Calculated properties

Calculations on YIrAsO in P4/nmm, no. 129 with LDA yield an average DOS within approximately ±0.4 eV of the Fermi level of 0.326 states/eV per atom.